Q: What does r2SCAN give for InLa3Pt (C2/m)?
A: The imaginary part of the interband dielectric function at 0.5 eV is 64, the imaginary part of the interband dielectric function at 0.75 eV is 45, the imaginary part of the interband dielectric function at 1 eV is 35, the imaginary part of the interband dielectric function at 1.25 eV is 31, the imaginary part of the interband dielectric function at 1.5 eV is 26 and the imaginary part of the interband dielectric function at 2 eV is 18.

Task: estimate the r2SCAN result for Ga2LiRh (Fm-3m).
Answer: imaginary part of the interband dielectric function at 0.5 eV 37, imaginary part of the interband dielectric function at 0.75 eV 20, imaginary part of the interband dielectric function at 1 eV 8.8, imaginary part of the interband dielectric function at 1.25 eV 4.8, imaginary part of the interband dielectric function at 1.5 eV 3.8 and imaginary part of the interband dielectric function at 2 eV 5.1

Q: What does r2SCAN give for HfRhPt (P63/mmc)?
A: The imaginary part of the interband dielectric function at 0.5 eV is 65, the imaginary part of the interband dielectric function at 0.75 eV is 41, the imaginary part of the interband dielectric function at 1 eV is 23, the imaginary part of the interband dielectric function at 1.25 eV is 21, the imaginary part of the interband dielectric function at 1.5 eV is 14 and the imaginary part of the interband dielectric function at 2 eV is 25.

Task: estimate the r2SCAN result for Ba2In3Rh2 (C2/m).
Answer: imaginary part of the interband dielectric function at 0.5 eV 57, imaginary part of the interband dielectric function at 0.75 eV 46, imaginary part of the interband dielectric function at 1 eV 35, imaginary part of the interband dielectric function at 1.25 eV 21, imaginary part of the interband dielectric function at 1.5 eV 16 and imaginary part of the interband dielectric function at 2 eV 14

Q: What does r2SCAN give for Rh2SbTe (P-6m2)?
A: The imaginary part of the interband dielectric function at 3 eV is 7.6 and the imaginary part of the interband dielectric function at 5 eV is 13.

Task: estimate the r2SCAN result for CuPdZn2 (P4/mmm).
Answer: imaginary part of the interband dielectric function at 0.5 eV 48, imaginary part of the interband dielectric function at 0.75 eV 22, imaginary part of the interband dielectric function at 1 eV 8.4, imaginary part of the interband dielectric function at 1.25 eV 5.0, imaginary part of the interband dielectric function at 1.5 eV 4.0 and imaginary part of the interband dielectric function at 2 eV 4.0

Q: What does r2SCAN give for AlPtScZn (F-43m)?
A: The imaginary part of the interband dielectric function at 0.5 eV is 0.85, the imaginary part of the interband dielectric function at 0.75 eV is 0.38, the imaginary part of the interband dielectric function at 1 eV is 7.1, the imaginary part of the interband dielectric function at 1.25 eV is 53, the imaginary part of the interband dielectric function at 1.5 eV is 53 and the imaginary part of the interband dielectric function at 2 eV is 14.

Task: estimate the r2SCAN result for CuPdTi (Pnma).
Answer: imaginary part of the interband dielectric function at 3 eV 18 and imaginary part of the interband dielectric function at 5 eV 9.4

Task: estimate the r2SCAN result for AlRh2V (I4/mmm).
Answer: imaginary part of the interband dielectric function at 3 eV 20 and imaginary part of the interband dielectric function at 5 eV 8.8

Task: estimate the r²SCAN+rVV10 result for La6Ru2PtCl3 (C2/m).
Answer: imaginary part of the interband dielectric function at 0.5 eV 16, imaginary part of the interband dielectric function at 0.75 eV 22, imaginary part of the interband dielectric function at 1 eV 14, imaginary part of the interband dielectric function at 1.25 eV 8.0, imaginary part of the interband dielectric function at 1.5 eV 8.1 and imaginary part of the interband dielectric function at 2 eV 11

Task: estimate the r2SCAN result for Ba3NiC4 (C2/m).
Answer: imaginary part of the interband dielectric function at 0.5 eV 14, imaginary part of the interband dielectric function at 0.75 eV 7.9, imaginary part of the interband dielectric function at 1 eV 8.7, imaginary part of the interband dielectric function at 1.25 eV 10, imaginary part of the interband dielectric function at 1.5 eV 9.1 and imaginary part of the interband dielectric function at 2 eV 7.0

Task: estimate the r2SCAN result for CuMg2Zn2 (Cmc2_1).
Answer: imaginary part of the interband dielectric function at 3 eV 8.9 and imaginary part of the interband dielectric function at 5 eV 2.6

Task: estimate the r2SCAN result for Ag4Ga2Zn5 (C2/m).
Answer: imaginary part of the interband dielectric function at 0.5 eV 108, imaginary part of the interband dielectric function at 0.75 eV 74, imaginary part of the interband dielectric function at 1 eV 60, imaginary part of the interband dielectric function at 1.25 eV 45, imaginary part of the interband dielectric function at 1.5 eV 40 and imaginary part of the interband dielectric function at 2 eV 23

Q: What does r2SCAN give for NiP2RuSc (I-4m2)?
A: The imaginary part of the interband dielectric function at 0.5 eV is 48, the imaginary part of the interband dielectric function at 0.75 eV is 39, the imaginary part of the interband dielectric function at 1 eV is 37, the imaginary part of the interband dielectric function at 1.25 eV is 31, the imaginary part of the interband dielectric function at 1.5 eV is 23 and the imaginary part of the interband dielectric function at 2 eV is 18.

Task: estimate the r2SCAN result for Co4HfY (F-43m).
Answer: imaginary part of the interband dielectric function at 3 eV 18 and imaginary part of the interband dielectric function at 5 eV 6.3

Q: What does r²SCAN+rVV10 give for La2Se3Sr (Immm)?
A: The imaginary part of the interband dielectric function at 3 eV is 0.80 and the imaginary part of the interband dielectric function at 5 eV is 7.5.

Q: What does r2SCAN give for Ga2NbTi3 (P4/mmm)?
A: The imaginary part of the interband dielectric function at 0.5 eV is 39, the imaginary part of the interband dielectric function at 0.75 eV is 41, the imaginary part of the interband dielectric function at 1 eV is 36, the imaginary part of the interband dielectric function at 1.25 eV is 31, the imaginary part of the interband dielectric function at 1.5 eV is 27 and the imaginary part of the interband dielectric function at 2 eV is 27.

Q: What does r2SCAN give for N3Sc2Ti (I4/mmm)?
A: The imaginary part of the interband dielectric function at 3 eV is 5.0 and the imaginary part of the interband dielectric function at 5 eV is 6.8.

Task: estimate the r2SCAN result for As2GaSe3Y6 (C2/m).
Answer: imaginary part of the interband dielectric function at 0.5 eV 21, imaginary part of the interband dielectric function at 0.75 eV 11, imaginary part of the interband dielectric function at 1 eV 12, imaginary part of the interband dielectric function at 1.25 eV 11, imaginary part of the interband dielectric function at 1.5 eV 8.5 and imaginary part of the interband dielectric function at 2 eV 6.1

Task: estimate the r2SCAN result for NiRuScSi2 (I-4m2).
Answer: imaginary part of the interband dielectric function at 0.5 eV 45, imaginary part of the interband dielectric function at 0.75 eV 37, imaginary part of the interband dielectric function at 1 eV 34, imaginary part of the interband dielectric function at 1.25 eV 28, imaginary part of the interband dielectric function at 1.5 eV 23 and imaginary part of the interband dielectric function at 2 eV 17

Q: What does r2SCAN give for Ir4Sc11 (Fm-3m)?
A: The imaginary part of the interband dielectric function at 3 eV is 16 and the imaginary part of the interband dielectric function at 5 eV is 8.7.

Task: estimate the r2SCAN result for AlSb2Ti6 (P-62m).
Answer: imaginary part of the interband dielectric function at 0.5 eV 44, imaginary part of the interband dielectric function at 0.75 eV 60, imaginary part of the interband dielectric function at 1 eV 38, imaginary part of the interband dielectric function at 1.25 eV 37, imaginary part of the interband dielectric function at 1.5 eV 27 and imaginary part of the interband dielectric function at 2 eV 16

Q: What does r2SCAN give for Fe3MoTi4 (P4/mmm)?
A: The imaginary part of the interband dielectric function at 3 eV is 29 and the imaginary part of the interband dielectric function at 5 eV is 11.

Q: What does r2SCAN give for CaPd2Zn (R-3m)?
A: The imaginary part of the interband dielectric function at 3 eV is 6.7 and the imaginary part of the interband dielectric function at 5 eV is 4.2.

Q: What does r2SCAN give for Bi3Pd12Y (P4/mmm)?
A: The imaginary part of the interband dielectric function at 3 eV is 13 and the imaginary part of the interband dielectric function at 5 eV is 8.0.

Q: What does r2SCAN give for Cu2Sc2Sn (P4/mbm)?
A: The imaginary part of the interband dielectric function at 3 eV is 13 and the imaginary part of the interband dielectric function at 5 eV is 6.6.

Q: What does r2SCAN give for AlRh3Zn2 (Cmmm)?
A: The imaginary part of the interband dielectric function at 0.5 eV is 24, the imaginary part of the interband dielectric function at 0.75 eV is 16, the imaginary part of the interband dielectric function at 1 eV is 14, the imaginary part of the interband dielectric function at 1.25 eV is 13, the imaginary part of the interband dielectric function at 1.5 eV is 12 and the imaginary part of the interband dielectric function at 2 eV is 13.

Task: estimate the r2SCAN result for AlMg14Y (Amm2).
Answer: imaginary part of the interband dielectric function at 0.5 eV 179, imaginary part of the interband dielectric function at 0.75 eV 114, imaginary part of the interband dielectric function at 1 eV 74, imaginary part of the interband dielectric function at 1.25 eV 48, imaginary part of the interband dielectric function at 1.5 eV 28 and imaginary part of the interband dielectric function at 2 eV 14

Q: What does r2SCAN give for AgSn2Zr (P4/nmm)?
A: The imaginary part of the interband dielectric function at 0.5 eV is 39, the imaginary part of the interband dielectric function at 0.75 eV is 30, the imaginary part of the interband dielectric function at 1 eV is 35, the imaginary part of the interband dielectric function at 1.25 eV is 32, the imaginary part of the interband dielectric function at 1.5 eV is 29 and the imaginary part of the interband dielectric function at 2 eV is 26.

Task: estimate the r2SCAN result for Ag2Sc3Sn4 (C2/m).
Answer: imaginary part of the interband dielectric function at 3 eV 12 and imaginary part of the interband dielectric function at 5 eV 7.8

Q: What does r2SCAN give for P2RuSc6 (P-62m)?
A: The imaginary part of the interband dielectric function at 0.5 eV is 50, the imaginary part of the interband dielectric function at 0.75 eV is 43, the imaginary part of the interband dielectric function at 1 eV is 26, the imaginary part of the interband dielectric function at 1.25 eV is 26, the imaginary part of the interband dielectric function at 1.5 eV is 25 and the imaginary part of the interband dielectric function at 2 eV is 11.

Task: estimate the r²SCAN+rVV10 result for InSe3Sn2 (I4/mmm).
Answer: imaginary part of the interband dielectric function at 0.5 eV 6.2, imaginary part of the interband dielectric function at 0.75 eV 13, imaginary part of the interband dielectric function at 1 eV 28, imaginary part of the interband dielectric function at 1.25 eV 24, imaginary part of the interband dielectric function at 1.5 eV 24 and imaginary part of the interband dielectric function at 2 eV 26